α-quartz SiO₂ (P3₂21, #154), As_Si–Hᵢ center, charge +1, spin 1/2, about C1 symmetry, nucleus: As with 4 O at 1.71 to 2.20 Å, part of the defect and with the most spin / r2SCAN on HSE06 geometries (remark: this charge is never the stable one; the isotropic part lacks core polarization; in a test radical the isotropic part was over 25% off the all-electron value) / isotropic hyperfine coupling to arsenic-75: 3974 MHz / ⁷⁵As anisotropic hyperfine constant b (A∥ = a + 2b): 106 MHz
zinc-blende GaAs (F4̄3m, #216), Asᵢ defect, charge 0, spin 1/2, about Cs symmetry, nucleus: As with 4 Ga at 2.43 to 2.48 Å, 4.63 Å from the atom with the most spin, mean of 2 alike / DD-PBE0 on HSE06 geometries (remark: the isotropic part lacks core polarization) / isotropic hyperfine coupling to arsenic-75: 112 MHz / ⁷⁵As anisotropic hyperfine constant b (A∥ = a + 2b): 12.0 MHz
alpha-Al₂O₃ (R3̄c, #167), As_Al defect, charge +1, spin 1/2, about C3 symmetry, nucleus: As with 6 O at 1.93 to 2.00 Å, part of the defect and with the most spin / DD-PBE0 on HSE06 geometries (remark: this charge is never the stable one; the isotropic part lacks core polarization) / isotropic hyperfine coupling to arsenic-75: 8646 MHz / ⁷⁵As anisotropic hyperfine constant b (A∥ = a + 2b): 3.20 MHz
wurtzite ZnO (P63mc), As on O's site, charge +1, spin 1, about C1 symmetry, nucleus: As with 4 Zn at 2.35 to 2.47 Å, part of the defect and with the most spin / DD-PBE0 on HSE06 geometries (remark: the isotropic part lacks core polarization) / isotropic hyperfine coupling to arsenic-75: -100 MHz / ⁷⁵As anisotropic hyperfine constant b (A∥ = a + 2b): -110 MHz